Calculations on Ge4 Hf1 O16 Si2 Sn1 (space group Cm, no. 8) (biaxially strained by -3% in the (100) plane, cell otherwise fixed) with DFT (PBEsol) yield a theoretical E_g (direct) of 2.880 eV. Calculations on TiOHCl (space group Pmm2) (+1.6% biaxial strain in the (001) plane) with DFT (PBEsol) yield a theoretical band-gap energy of 0.00 eV.